Computed values

BiGaGe7O18 in P-421m
functional: HSE06 with spin-orbit coupling where it matters
conduction-band effective mass: 0.54 mₑ